Calculated properties

With r2SCAN+rVV10, we obtain for the reaction Si-CH3 + HCl → Si-Cl + CH4 of one molecule with one Si-CH3 bond in a-SiCN:H with 39 at.% H (modeled as Si<sub>36</sub>N<sub>22</sub>C<sub>28</sub>H<sub>54</sub>) (at one 1.87 Å bond picked as typical, with the attacked Si bonded to 1 H and 3 C, and the leaving C to 3 H and 1 Si at angles of 105°, 113° and 114° to the bond, in the product) (remark: the glass is a bond-switching model) a Bader atomic charge Q of the attacked silicon centre of 2.76 e and a partial charge (Bader) on the molecule's Cl of -0.78 e.